Calculated properties

Calculations on monoclinic Al8VW2 (C2/m) with r²SCAN yield a bulk modulus under hydrostatic loading of 141 GPa.